{"compound": "IrRh2Y", "space_group": "#166", "method": "DFT-r2SCAN", "colour CIELAB (L*)": 83, "colour CIELAB (a*)": 3, "colour CIELAB (b*)": 2, "colour CIELAB (C*)": 3}
{"compound": "solongoite (Ca2B3O8H4Cl)", "method": "DFT-HSE06", "calculated band gap [eV]": 7.31}
{"compound": "InCuPtPd", "space_group": "#47", "method": "DFT-r2SCAN", "field gradient Vzz (Pd) [×10²¹ V/m²]": -7.46, "field gradient's asymmetry (Pd)": 0.92, "quadrupole coupling size (Pd) [MHz]": 119, "highest NQR line (Pd) [MHz]": 31.9, "field gradient Vzz (Cu) [×10²¹ V/m²]": -3.03, "field gradient's asymmetry (Cu)": 0.39}
{"compound": "Ga6V2Zr3", "space_group": "#59", "method": "DFT-r2SCAN", "net moment [μB/atom]": 0.00}
{"compound": "RhTe2Br", "space_group": "#12", "method": "r2SCAN+rVV10", "electron mass (along b) [m_e]": 0.45, "electron mass (at 6° from a) [m_e]": 0.76, "electron mass (at 6° from the normal to the ab plane) [m_e]": 1.1}
{"compound": "HfVRh6", "space_group": "P4/mmm", "method": "DFT-r2SCAN", "mean Bader charge (Hf) [e]": 1.77, "mean Bader charge (V) [e]": 1.30, "mean Bader charge (Rh) [e]": -0.51}
{"compound": "melilite-type MgBa2Ge2O7", "method": "DFT-r2SCAN", "shear modulus [GPa]": 36.8, "Young's modulus [GPa]": 96.0, "Poisson ratio": 0.30, "density [g/cm³]": 4.72, "hydrostatic bulk modulus [GPa]": 80.8, "universal anisotropy index": 0.03}
{"compound": "TiRb2I2Cl4", "space_group": "#139", "method": "r2SCAN+rVV10", "distance to the next valence band [eV]": 0.00}
{"compound": "AlCaSi2", "space_group": "#62", "method": "DFT-r2SCAN", "nearest neighbours (Si–Si) [Å]": 2.33, "nearest neighbours (Al–Si) [Å]": 2.49, "nearest neighbours (Ca–Si) [Å]": 3.00}
{"compound": "ZrMn6Sn4Ge2", "space_group": "P6/mmm", "system": "119Sn Mössbauer spectrum", "method": "DFT-r2SCAN", "mean isomer shift against CaSnO3 or SnO2 [mm/s]": 1.91}
{"compound": "Al3Pt4PdSr2", "space_group": "#115", "method": "DFT-r2SCAN", "density [g/cm³]": 9.72}
{"compound": "Rh2SrSi", "space_group": "#59", "method": "DFT-r2SCAN", "calculated band gap [eV]": 0.00}
{"compound": "PdCoF6", "space_group": "#148", "method": "GW (G0W0 from HSE06)", "calculated least direct gap [eV]": 2.78, "calculated band gap with spin-orbit coupling [eV]": 2.68, "distance between the two spins' valence tops [eV]": 1.55, "distance between the two spins' conduction bottoms [eV]": 0.06, "quasiparticle weight at valence top": 0.62, "quasiparticle weight at conduction bottom": 0.72}
{"compound": "In3La12Ca", "space_group": "#123", "method": "DFT-r2SCAN", "mean Bader basin volume (Ca) [Å³]": 19.7, "mean Bader basin volume (La) [Å³]": 33.7, "mean Bader basin volume (In) [Å³]": 41.2}
{"compound": "CuCoY2", "space_group": "#11", "method": "DFT-r2SCAN", "plasma frequency [eV]": 2.17, "rms Fermi velocity [×10⁵ m/s]": 2.32, "resistivity times mean free path [×10⁻¹⁶ Ω m²]": 27.3, "lowest plasma frequency [eV]": 1.91, "highest plasma frequency [eV]": 2.30, "resistivity times mean free path along best axis [×10⁻¹⁶ Ω m²]": 22.9}
{"compound": "SnGaRhRu", "space_group": "#216", "system": "99Ru Mössbauer spectroscopy", "method": "DFT-r2SCAN", "isomer shift against Ru metal (Ru) [mm/s]": -0.76, "quadrupole coupling (Ru) [mm/s]": 0.00}
{"compound": "Hf2SbTe2", "space_group": "P21/m", "method": "r2SCAN+rVV10", "interband ε2 (0.5 eV)": 24, "interband ε2 (0.75 eV)": 18, "interband ε2 (1 eV)": 16, "interband ε2 (1.25 eV)": 15, "interband ε2 (1.5 eV)": 10, "interband ε2 (2 eV)": 11}
{"compound": "Zn3Ag2La", "space_group": "#191", "method": "DFT-r2SCAN", "colour CIELAB (L*)": 84, "colour CIELAB (a*)": -5, "colour CIELAB (b*)": 7, "colour CIELAB (C*)": 8}
{"compound": "C13H10O4S2", "space_group": "#11", "method": "r2SCAN+rVV10", "distance to the next valence band [eV]": 0.39}
{"compound": "Pb2PdSe2O6Cl2", "space_group": "#14", "method": "DFT-r2SCAN", "energy above hull [meV/atom]": 0.0, "cohesive energy [eV/atom]": 3.69, "density [g/cm³]": 5.84, "formation energy with spin-orbit coupling [eV/atom]": -0.989, "expt.": "Pb2PdSe2O6Cl2 (monoclinic): density = 5.897 g/cm³ (calculated from X-ray cell)"}
{"compound": "PbNbP2O8", "space_group": "#12", "method": "DFT-r2SCAN", "sizes of spin moments (with spin-orbit coupling, Nb) [μB]": 0.45}
{"compound": "Al4Zn3AuBa2", "space_group": "#115", "method": "DFT-r2SCAN", "mean Bader charge (Ba) [e]": 1.20, "mean Bader charge (Au) [e]": -1.93, "mean Bader charge (Zn) [e]": -0.92, "mean Bader charge (Al) [e]": 0.57}
{"compound": "Ga2MgLa4", "space_group": "#166", "method": "DFT-r2SCAN", "mean Bader basin volume (La) [Å³]": 29.4, "mean Bader basin volume (Mg) [Å³]": 18.4, "mean Bader basin volume (Ga) [Å³]": 36.7}
{"compound": "Zn5CuNi2", "space_group": "#139", "method": "DFT-r2SCAN", "absorption of a small sphere in water (400 to 700 nm) [μm²/μm³]": 16, "absorption of a small sphere in water (700 to 1350 nm) [μm²/μm³]": 5.5}
{"compound": "Rh2MoIn", "space_group": "P4/mmm", "method": "DFT-r2SCAN", "elastic constant (C11) [GPa]": 400, "elastic constant (C12) [GPa]": 101, "elastic constant (C13) [GPa]": 157, "elastic constant (C33) [GPa]": 313, "elastic constant (C44) [GPa]": 115, "elastic constant (C66) [GPa]": 76.1}
{"compound": "alpha-IrV", "space_group": "#65", "method": "DFT-r2SCAN", "interband ε2 (3 eV)": 38, "interband ε2 (5 eV)": 13}
{"compound": "PuTlLi2Cl8", "space_group": "#65", "method": "r2SCAN+rVV10", "energy above hull [meV/atom]": 67, "cohesive energy [eV/atom]": 3.45, "density [g/cm³]": 4.16, "formation energy with spin-orbit coupling [eV/atom]": -1.785}
{"compound": "La(TeO3)Cl", "space_group": "Pnma", "method": "DFT-r2SCAN", "electrons per atom (filled shells, Te 5p)": 1.9, "band centre from the valence band top (filled shells, Te 5p) [eV]": -3.60, "electrons per atom (filled shells, Cl 3p)": 5.5, "band centre from the valence band top (filled shells, Cl 3p) [eV]": -1.18, "electrons per atom (filled shells, O 2p)": 4.9, "band centre from the valence band top (filled shells, O 2p) [eV]": -1.93}
{"compound": "ScAgGa", "space_group": "P-6m2", "method": "DFT-r2SCAN", "calculated band gap [eV]": 0.00}
{"compound": "SnGaAg2Sr", "space_group": "#107", "method": "DFT-r2SCAN", "calculated band gap [eV]": 0.00}
{"compound": "Zr2Pd9Sb", "space_group": "P4/mmm", "method": "DFT-r2SCAN", "mean Bader charge (Zr) [e]": 1.82, "mean Bader charge (Pd) [e]": -0.46, "mean Bader charge (Sb) [e]": 0.50}
{"compound": "CdHg2GeF6", "space_group": "#12", "method": "r2SCAN+rVV10", "electrons per atom (filled shells, Ge 4p)": 0.7, "band centre from the valence band top (filled shells, Ge 4p) [eV]": -6.21, "electrons per atom (filled shells, F 2p)": 5.6, "band centre from the valence band top (filled shells, F 2p) [eV]": -4.38}